Computed values

## ZnCdSSe [P3m1]
PBE+D3 results
mean atomic volume: 23.6 Å³ per atom